Calculated properties

Crystal, Symmetry, System, Method, Remark, "Relaxed ΔW_sep per Ta atom (bulk-to-surface E_seg, negative if embrittling) [eV]", Relative change in relaxed work of separation with respect to the pure crystal [%]
copper, Fm-3m, "(111) cleavage through a layer of substitutional Ta on Cu sites, 4.52 Ta atoms/nm² (1 per 4 primitive surface cells), charge-neutral supercell, cleaved between atomic layers 2.06 Å apart", r²SCAN+rVV10 on r²SCAN geometries, the same calculation in r2SCAN missed its lab check, 0.08, 1.6